Computed values

Calculations on P-4m2 InAlP2 with 6.8×10²⁰ Sn atoms/cm³ occupying 6.25% of the In positions (chemically ordered alloy, periodic neutral impurities, r2SCAN lattice of the undoped host, spin-orbit coupling neglected) with LAK on r2SCAN geometries (remark: not checked against measurements; its carriers are neither clearly free nor bound) yield a fraction of the conduction band edge state on tin of 6.3 % and a conduction band edge spin splitting (minority minus majority) of 0.028 eV.